| compound | space group | case | theory | remark | result |
|---|---|---|---|---|---|
| LaSF (lanthanum fluorosulfide) | #194 | calculated at 300 K | r²SCAN | - | percentage ratio of third-order to harmonic forces under classical thermal sampling 15; percentage share of four-phonon interactions in the scattering of heat-conducting phonons 6; percentage contribution of tunneling to thermal conductivity 4 |
| Ca₃Ga₂N₄ | #15 | n-type carriers | r2SCAN with spin–orbit coupling | - | highest power factor normalised by the relaxation time at 300 K with a Seebeck coefficient of magnitude no less than 100 microvolts per K 2.1 ×10¹⁰ W/(m K² s); highest power factor normalised by the relaxation time at 600 K with a Seebeck coefficient of magnitude no less than 100 microvolts per K 6.1 ×10¹⁰ W/(m K² s); highest power factor normalised by the relaxation time at 900 K with a Seebeck coefficient of magnitude no less than 100 microvolts per K 23 ×10¹⁰ W/(m K² s) |
| Na₂Mn₃Cl₈ | #166 | calculated at 300 K | r2SCAN+U | - | lattice thermal conductivity along the a axis within a single 100 nm grain 1.4 W/(m K); b-axis lattice thermal conductivity of a single 100 nm grain 1.4 W/(m K); intragrain lattice thermal conductivity along c for a grain size of 100 nm 0.93 W/(m K) |
| In₂S₃ (indium sulfide) | #36 | - | r2SCAN and r2SCAN+rVV10 | signs depend on the cell's orientation | r23 (ionic) 1.69 pm/V; r33 (ionic) -0.77 pm/V; r42 (ionic) 0.14 pm/V; r51 (ionic) -0.82 pm/V; r13 (ionic) -0.18 pm/V |
| MgZn2Te3 | Cc | at 300 K | r2SCAN+rVV10 | - | percentage ratio of third-order to harmonic forces under classical thermal sampling 22; percentage share of four-phonon interactions in the scattering of heat-conducting phonons 21 |
| monoclinic rubidium dihydrogen phosphate | #11 | n-type carriers | r2SCAN with spin–orbit coupling | - | S at carrier concentration 1e+18 cm⁻³ and T = 300 K -403 μV/K; S at carrier concentration 1e+19 cm⁻³ and T = 300 K -213 μV/K; S at carrier concentration 1e+20 cm⁻³ and T = 300 K -68 μV/K |
| Sc2MgRh4Ga | P4/mmm | - | r²SCAN | - | maximum phonon energy 43 meV |
| Li₄Ca(BO₃)₂ | #58 | hole transport | r2SCAN with spin–orbit coupling | The holes are so heavy that they may hop rather than move in bands, which the calculation assumes | S at carrier concentration 1e+18 cm⁻³ and T = 900 K 918 μV/K; S at carrier concentration 1e+19 cm⁻³ and T = 900 K 720 μV/K; S at carrier concentration 1e+20 cm⁻³ and T = 900 K 522 μV/K; S at carrier concentration 1e+21 cm⁻³ and T = 900 K 323 μV/K |
| Ta₃Se₄ | #176 | - | r²SCAN | - | cell volume per atom 22 Å³/atom |
| YS₂ (yttrium disulfide) | #12 | hole transport | HSE06 with spin–orbit coupling | - | S at carrier concentration 1e+18 cm⁻³ and T = 900 K 762 μV/K; S at carrier concentration 1e+19 cm⁻³ and T = 900 K 564 μV/K; S at carrier concentration 1e+20 cm⁻³ and T = 900 K 368 μV/K; S at carrier concentration 1e+21 cm⁻³ and T = 900 K 186 μV/K |
| Ga2Te5 | Cc | electrons | r2SCAN with spin–orbit coupling | The undoped crystal's own electrons and holes change the coefficient by 10 μV/K or more up to 10¹⁹ per cm³ at 900 K, and the second set's often at heavier doping and lower temperature too. Those values hang on the gap, and on giving electrons and holes the same relaxation time. r2SCAN usually makes a gap too narrow. HSE06 gives these bands a gap of 1.11 eV | (S²σ/τ)_max at T = 300 K 16 ×10¹⁰ W/(m K² s); (S²σ/τ)_max at T = 600 K 26 ×10¹⁰ W/(m K² s); (S²σ/τ)_max at T = 900 K 32 ×10¹⁰ W/(m K² s) |
| MgCdZn₂Te₄ | #121 | n-type carriers | HSE06 with spin–orbit coupling | - | (S²σ/τ)_max at T = 300 K 3.0 ×10¹⁰ W/(m K² s); (S²σ/τ)_max at T = 600 K 11 ×10¹⁰ W/(m K² s); (S²σ/τ)_max at T = 900 K 24 ×10¹⁰ W/(m K² s) |